compound & system & functional & remark & result \\
\hline
initially bare Ge(100), with buckled dimers (p(2×2)), after adsorbing 1.6 HBr per nm² & 1.28 nm² cell & r2SCAN+rVV10 & - & mean Bader charge per added bromine atom bonded to 1 Ge -0.47 e; average Br–Ge bond length of added Br bonded to 1 Ge 2.334 Å \\
bare Ir(111) following hydrogen adsorption, 3.9 × 10¹⁴ cm⁻² H added & A = 0.76 nm² per surface cell & r2SCAN+rVV10 & - & mean Bader charge per added hydrogen atom bonded to 1 Ir -0.06 e; average H–Ir bond length of added H bonded to 1 Ir 1.585 Å \\
initially bare monoclinic HfO2(-111), after adsorbing 5.3 HCl per nm² & 1.31 nm² cell & r2SCAN+rVV10 & a rebuilt layer, which a real surface needn't reach & mean Bader charge per added chlorine atom bonded to 2 Hf -0.69 e; average Cl–Hf bond length of added Cl bonded to 2 Hf 2.618 Å \\
cubic TaN(100) + 5.2 F/nm² (adsorbed on the bare surface) & A = 0.77 nm² per surface cell & r2SCAN+rVV10 & r2SCAN+rVV10's magnetism here may be an artefact; the starting surface has a lower form & mean Bader charge per added fluorine atom bonded to 1 Ta -0.68 e; average F–Ta bond length of added F bonded to 1 Ta 1.895 Å \\
Si(111) bearing one Cl per top Si atom, following adsorption of 6.9 Cl per nm² & A = 1.15 nm² per surface cell & r2SCAN+rVV10 & a rebuilt layer, which a real surface needn't reach & mean Bader charge per added chlorine atom bonded to 1 Si -0.76 e; average Cl–Si bond length of added Cl bonded to 1 Si 2.053 Å \\
initially pristine α-quartz SiO2(0001) siloxane surface in which 0.7 oxygen atoms per nm² have each been exchanged for 2 F & A = 1.44 nm² per surface cell & r2SCAN+rVV10 & - & mean Bader charge per added fluorine atom bonded to 1 Si -0.87 e; average F–Si bond length of added F bonded to 1 Si 1.569 Å \\
HCl/wz-ZnO(10-10) adsorption system (0.7 molecules nm⁻², initially bare surface) & A = 1.34 nm² per surface cell & r2SCAN+rVV10 & - & mean Bader charge per added chlorine atom bonded to 2 Zn -0.63 e; average Cl–Zn bond length of added Cl bonded to 2 Zn 2.376 Å \\
bare Rh(100) following oxygen adsorption, 10.5 × 10¹⁴ cm⁻² O added & A = 1.15 nm² per surface cell & r2SCAN+rVV10 & a rebuilt layer, which a real surface needn't reach; its electronic state is in doubt & mean Bader charge per added oxygen atom bonded to 3 Rh -0.76 e; average O–Rh bond length of added O bonded to 3 Rh 1.981 Å \\